r²SCAN run on TaPtAl in No. 216 finished: mean atomic volume = 18 Å³ per atom
r²SCAN run on Y6Hf7P14 in No. 148, (11-23) surface finished: surface energy σ = 0.9 J m-2
r²SCAN run on CaNi35Zn44 in No. 2 finished: mean atomic volume = 12 Å³ per atom
r²SCAN run on BaYGe in No. 62 finished: highest magnetic moment on any atom = 0.24 Bohr magnetons, saturation magnetisation μ_0M_s = 0.12 T, magnitude of the spin polarisation of the Fermi-level density of states = 53 %
HSE06 run on HgBe3Te4 in No. 121 finished: calculated direct band gap = 2.33 eV
r²SCAN run on Li2Co12Ni7 in No. 10 finished: calculated E_g = 0.0 eV
r²SCAN run on In2Hf2Ta2N3 in No. 164 finished: G = 92 GPa, E = 236 GPa
r²SCAN run on Ba4W3S7 in Fm-3m finished: G = 21 GPa, E = 55 GPa
r2SCAN+rVV10 run on NaTaTe2 in No. 157 finished: ρ = 7.35 g/cm³, decomposition energy (negative if stable) = 49 meV atom⁻¹, cohesion energy = 4.25 eV atom⁻¹
r2SCAN+U+rVV10 run on CuZr2O5 in No. 14 finished: highest magnetic moment on any atom = 0.65 Bohr magnetons, saturation magnetisation μ_0M_s = 0.00 T, min(E_non-FM) − E_FM = -2.7 meV per magnetic atom
r²SCAN run on CoN in F-43m finished: ρ = 6.31 g/cm³, cohesion energy = 4.65 eV atom⁻¹, D(E_F) = 0.471 per eV per atom
r²SCAN run on KMo14Se4 in P4/mmm finished: ρ = 8.09 g/cm³, decomposition energy (negative if stable) = 214 meV atom⁻¹, cohesion energy = 4.88 eV atom⁻¹, D(E_F) = 0.49 per eV per atom
r²SCAN run on Hf18Si11N31 in No. 189 finished: ΔH_f = -1.5 eV atom⁻¹
HSE06 run on NaLi2TlP2O7 in No. 20 finished: calculated direct band gap = 5.92 eV
r²SCAN run on Na7EuBe8SiO4(AsO4)7 in No. 5 (remark: the magnetic order is undecided) finished: highest magnetic moment on any atom = 6.73 Bohr magnetons, saturation magnetisation μ_0M_s = 0.12 T, min(E_non-FM) − E_FM = 0.0 meV per magnetic atom
r²SCAN run on V2Re in No. 164, (10-10) surface finished: surface energy σ = 3.5 J m-2